{"formula": "ordered AlP0.25As0.25Sb0.5", "sg": "#160", "case": "Vac_As^0, 32-site supercell, all Δμ = 0 relative to the elemental phases", "xc": "PBE+D3", "remark": "doubtful: it includes the strain energy of another functional's geometry", "formation energy [eV]": 3.8}
{"formula": "ordered CdSe0.5Te0.5", "sg": "#156", "case": "Vac_Cd^0 (next to 3 Se and 1 Te), 36-site supercell, all Δμ = 0 relative to the elemental phases", "xc": "DFT-LDA", "remark": "doubtful: it includes the strain energy of another functional's geometry", "formation energy [eV]": 2.7}
{"formula": "As2Ga3P", "sg": "#156", "case": "Vac_P^0, 24-site supercell, all Δμ = 0 relative to the elemental phases", "xc": "GGA-PBE", "formation energy [eV]": 2.9}
{"formula": "matlockite-type BaClF", "case": "Vac_Cl^0, 24-site supercell, all Δμ = 0 relative to the elemental phases", "xc": "GGA-PBEsol", "formation energy [eV]": 4.5}
{"formula": "AlInN3Sc", "sg": "#156", "case": "N_i^0, 24-site supercell, all Δμ = 0 relative to the elemental phases", "xc": "GGA-PBE", "formation energy [eV]": 3.4}
{"formula": "ordered Hf0.5Zr0.5N", "sg": "#123", "case": "Vac_Zr^0, +1% biaxial (001) strain, 32-atom supercell, elemental reference states", "xc": "GGA-PBE", "remark": "doubtful: it includes the strain energy of another functional's geometry", "formation energy [eV]": 2.6}
{"formula": "gallia", "sg": "#2", "case": "Vac_Ga^0 (4-fold site), 30-atom supercell, Ga-rich conditions", "xc": "MACE-MPA-0+D3(BJ) (machine-learned potential)", "formation energy [eV]": 9.9}
{"formula": "Bi4Se3Te3", "sg": "Cm", "case": "neutral Te-on-Bi antisite (site 3 of 4), 30-atom cell, from the pure elements", "xc": "PET-OMat-S+D3(BJ) (machine-learned potential)", "formation energy [eV]": 1.1}
{"formula": "AlGaNP", "sg": "R3m", "case": "neutral P vacancy, 28-atom cell, from the pure elements", "xc": "MACE-MPA-0 (machine-learned potential)", "formation energy [eV]": 1.9}
{"formula": "diamond-cubic germanium", "case": "Cu_i^0, 32-site supercell, all Δμ = 0 relative to the elemental phases", "xc": "BLYP", "remark": "doubtful: it includes the strain energy of another functional's geometry", "formation energy [eV]": 2.7}
{"formula": "phi-AgIn2", "sg": "#140", "case": "In_Ag^0, 24-atom supercell, Ag-rich conditions", "xc": "GGA-PBE", "formation energy [eV]": 0.5}
{"formula": "lithium orthothioborate", "sg": "#62", "case": "Vac_S^0 (site 1 of 2), 28-site supercell, all Δμ = 0 relative to the elemental phases", "xc": "PET-OMat-S (machine-learned potential)", "formation energy [eV]": 3.9}